Simulation summary

Formula & Symmetry & System & Method & Least pitch of two waveguides at 532 nm [nm] \\
\hline
Ca$_5$Si$_2$N$_6$ & C2/m & - & MPB, on r2SCAN with the gap of HSE06 & 781 \\
HfSiO4 & I41/amd & - & MPB, on r2SCAN with the gap of HSE06 & 1120 \\
cubic spinel zinc indate & - & - & MPB, on r2SCAN with the gap of HSE06 & 954 \\
cation-ordered wurtzite WZn$_3$N$_4$ & - & - & MPB, on r2SCAN with the gap of HSE06 & 578 \\
TaCuO$_3$ & C2/m & - & MPB, on r2SCAN with the gap of HSE06 & 700 \\
BaSrZnWO6 & F-43m & - & MPB, on r2SCAN with the gap of HSE06 & 828 \\
MoMg$_3$N$_4$ & Pmn2$_1$ & - & MPB, on r2SCAN with the gap of HSE06 & 673 \\
Al$_2$GaN$_3$ & Cm & - & MPB, on r2SCAN with the gap of HSE06 & 856 \\
ZnGa2GeN4 & I-42m & gap: G0W0, wavelength: 532, height: 106 & MPB, on r2SCAN with the gap of G0W0@r2SCAN & 732 \\